Computed values

[r²SCAN+rVV10] RuCp2 adsorbed on bare CoSi2(111), ending in a Si-Co-Si trilayer, associative (non-dissociative) adsorption at 0.91 nm⁻²: slab deformation energy = 0.00 eV, deformation energy of the adsorbate = 0.04 eV, adsorbate-slab interaction energy, excluding deformation energies = -0.67 eV, E_ads,nl (nonlocal dispersion part of the adsorption energy) = -0.47 eV
[r²SCAN+rVV10] HfCl4 adsorbed on fluorinated MgO(111), with 13.1 bridging F per nm², associative (non-dissociative) adsorption at 1.09 nm⁻²: slab deformation energy = 0.00 eV, deformation energy of the adsorbate = 0.00 eV, adsorbate-slab interaction energy, excluding deformation energies = -0.38 eV, E_ads,nl (nonlocal dispersion part of the adsorption energy) = -0.29 eV, change in zero-point energy upon adsorption = 0.01 eV, highest harmonic vibrational frequency of the adsorbate = 399 1/cm
[r²SCAN+rVV10] Zr(OiPr)4 adsorbed on bare Cu(111), associative (non-dissociative) adsorption at 0.67 nm⁻²: slab deformation energy = 0.13 eV, deformation energy of the adsorbate = 0.32 eV, adsorbate-slab interaction energy, excluding deformation energies = -2.43 eV, E_ads,nl (nonlocal dispersion part of the adsorption energy) = -1.18 eV
[r²SCAN+rVV10] clean beta-phase Ga2O3(010) substrate after BCl3 adsorption, associative (non-dissociative) adsorption at 0.73 nm⁻² (remark: the surface is metastable, as it has a lower form; at best metastable, as a reacted form is lower in r2SCAN+rVV10): slab deformation energy = 1.14 eV, deformation energy of the adsorbate = 2.31 eV, adsorbate-slab interaction energy, excluding deformation energies = -5.92 eV, E_ads,nl (nonlocal dispersion part of the adsorption energy) = -0.44 eV, change in zero-point energy upon adsorption = 0.03 eV, highest harmonic vibrational frequency of the adsorbate = 1105 1/cm
[r²SCAN+rVV10] GaMe3 adsorbed on hydroxylated hexagonal La2O3(0001), with 10.0 OH per nm², coverage 0.83 per nm², intact (remark: one of several forms of this termination; the surface is metastable, as it has a lower form; a bond of the surface opens): slab deformation energy = 0.26 eV, deformation energy of the adsorbate = 0.42 eV, adsorbate-slab interaction energy, excluding deformation energies = -2.34 eV, E_ads,nl (nonlocal dispersion part of the adsorption energy) = -0.35 eV
[r²SCAN+rVV10] SiMe3Cl adsorbed on Si(100)-(2×1), with one OH and one H on each dimer, and every OH on the same side of the row, coverage 0.85 per nm², intact: slab deformation energy = 0.17 eV, deformation energy of the adsorbate = 0.03 eV, adsorbate-slab interaction energy, excluding deformation energies = -0.67 eV, E_ads,nl (nonlocal dispersion part of the adsorption energy) = -0.27 eV
[r²SCAN+rVV10] pyrrole adsorbed on bare α-MoO3(010), associative (non-dissociative) adsorption at 0.77 nm⁻² (remark: the gap nearly closes, so it's sensitive to the cell and method): slab deformation energy = 0.03 eV, deformation energy of the adsorbate = 0.03 eV, adsorbate-slab interaction energy, excluding deformation energies = -0.56 eV, E_ads,nl (nonlocal dispersion part of the adsorption energy) = -0.21 eV
[r²SCAN+rVV10] SiHCl3 adsorbed at the a-Si3N4 surface with 4.3 nm⁻² NH2 and 4.3 nm⁻² NH, associative (non-dissociative) adsorption at 0.86 nm⁻² (remark: one small patch, and a learned potential made the glass; the surface is metastable, as it has a lower form): slab deformation energy = 0.29 eV, deformation energy of the adsorbate = 1.30 eV, adsorbate-slab interaction energy, excluding deformation energies = -2.37 eV, E_ads,nl (nonlocal dispersion part of the adsorption energy) = -0.42 eV, change in zero-point energy upon adsorption = 0.03 eV, highest harmonic vibrational frequency of the adsorbate = 2304 1/cm